With r²SCAN, we obtain for HfMoAs4 (space group Cm) a volume of 18.4 Å3/atom.
Calculations on monoclinic I6Sn2Sr (space group No. 12) with r2SCAN+rVV10 shifted to the HSE06 gap yield a n(0) of 2.35, an electronic part of the relative permittivity (εel) of 5.53, a refractive index at 589 nm of 2.54, a long-wavelength refractive-index anisotropy of 0.066, a birefringence Δn at 589 nm of 0.091 and an Abbe number of 8.5.
Calculations on tetragonal copper manganese arsenide with r²SCAN yield a 3d-projected local density of states at the Fermi level per eV per manganese atom of 0.20, a 3d-projected local density of states at the Fermi level per eV per copper atom of 0.027, a 4s-projected local density of states at the Fermi level per eV per arsenic atom of 0.007 and a 4p-projected local density of states at the Fermi level per eV per arsenic atom of 0.080.
Calculations on monoclinic Cd2CsK3Sn2 (space group No. 6) with HSE yield a calculated direct gap Eg^dir of 0.70 eV, a calculated band gap with SOC of 0.43 eV and a calculated minimum direct band gap with spin-orbit coupling of 0.70 eV.
With r2SCAN+U, we obtain for monoclinic Co5O15Sr6 (space group No. 5) a modulus of elasticity in shear of 59.6 GPa, a Young's modulus of elasticity of 152 GPa, a Poisson ratio of 0.28, a calculated density of 5.39 g/cc, a bulk modulus of 112 GPa and a universal anisotropic index of 0.49.
Calculations on Mg2(Se2O5)(SeO3) (space group P-1) with r²SCAN yield a volume of 13.1 Å3/atom.
With r2SCAN+U, we obtain for monoclinic Co2LaO5Ra (space group No. 12) a DOS effective mass md* of the conduction band of 1.8 m0, a CB effective density of states at 300 K of 6e+19 cm^-3, an energy difference from the first conduction band to the next with the same spin of 0.05 eV, a ΔE from CBM to opposite-spin CBM of 1.17 eV, a mh of 6.0 m0 and a hole DOS mass mdh of 5.4 m0.
Calculations on Pd2Cu2Au5 (space group P-1) with r²SCAN yield a C11 of 216 GPa, a C12 of 137 GPa, a C13 of 128 GPa, a C22 of 218 GPa, a C23 of 128 GPa and a C33 of 229 GPa.